Calculated properties

formula; symmetry; theory; magnetic moment [μB per atom]
Cr3CN2; Immm; SCAN; 1.17